Calculations on MnAl [Pm-3m] (+2% biaxial strain in the (111) plane) with r2SCAN+SOC yield a magnetic moment of 1.68 μB per atom.